Calculations on Al₆IrBa [P4/mmm] with r²SCAN yield an electrons per atom (filled shells, Ba 5p) of 5.9, a band centre from the Fermi level (filled shells, Ba 5p) of -13.15 eV, an electrons per atom (filled shells, Ir 5d) of 8.3, a band centre from the Fermi level (filled shells, Ir 5d) of -2.93 eV, an electrons per atom (filled shells, Al 3p) of 2.2 and a band centre from the Fermi level (filled shells, Al 3p) of -2.97 eV.
With r²SCAN+U, we obtain for PbUF6 [Fm-3m] an electrons per atom (filled shells, U 5f) of 2.7, a band centre from the valence band top (filled shells, U 5f) of -1.21 eV, an electrons per atom (filled shells, F 2p) of 5.5 and a band centre from the valence band top (filled shells, F 2p) of -4.91 eV.